{"formula": "(001) Cu₄Pt surface", "sg": "I4/m", "case": "7.4 Å slab", "xc": "r2SCAN", "avg. NN distance rNN [Å]": 2.518, "height difference between the highest and lowest nuclei in the film [Å]": 5.536, "minimum distance between any two atoms [Å]": 2.509}
{"formula": "In₈Au₃Cu", "sg": "P422", "xc": "HSE06", "calculated band-gap energy [eV]": 0.00}
{"formula": "VPtB", "sg": "Cmcm", "xc": "SevenNet-0 (machine-learned potential)", "remark": "without LO-TO splitting", "top zone-centre optical mode [1/cm]": 813}
{"formula": "Pt₅ScSi", "sg": "P4/mmm", "xc": "r2SCAN", "electronic density of states near the Fermi level (within about 0.4 eV) [states/eV per atom]": 0.333}
{"formula": "(112̄0) Sn₂Pb₂MgS₅ surface", "sg": "R3m", "case": "8.0 Å slab", "xc": "r2SCAN", "surface energy per unit area [J m-2]": 0.16}
{"formula": "Ni₂CoFe₅", "sg": "P2/m", "case": "distant dopant pair", "xc": "EAM (force field)", "pair interaction energy E_int (negative values indicate attraction) [eV]": -0.007}
{"formula": "Sr3Ag2Zn2P4", "sg": "P-3m1", "case": "Si substituting for P (4-fold site), 1 in 16", "xc": "PBEsol", "substitutional energy [eV]": 1.34}
{"formula": "Ag₂PtY", "sg": "I4/mmm", "case": "V_Ag[0], simulation box of 36 atoms", "xc": "r2SCAN", "electronic density of states near the Fermi level (within about 0.4 eV) [states/eV per atom]": 0.301}
{"formula": "Sn₄Cu", "sg": "P4/nbm", "xc": "r2SCAN", "a-axis length [Å]": 6.324, "lattice parameter c [Å]": 6.042, "crystallographic density Dx [g/cm³]": 7.400, "avg. NN distance rNN [Å]": 2.786, "minimum distance between any two atoms [Å]": 2.786}
{"formula": "Zn₂CdSTeSe", "sg": "I2₁2₁2₁", "xc": "HSE06", "mean atomic volume [Å^3/atom]": 23.0}
{"formula": "(112̄0) PtRbCsC₂ surface", "sg": "P3m1", "case": "5.5 Å slab", "xc": "rev-vdW-DF2", "calculated band-gap energy [eV]": 0.41}
{"formula": "BeO", "sg": "Pm3̄n", "case": "V_Be[0], simulation box of 48 atoms", "xc": "PBEsol+D3(BJ)", "cell spin magnetic moment [μB]": 2, "maximum atom-resolved spin moment [μB]": 0.350}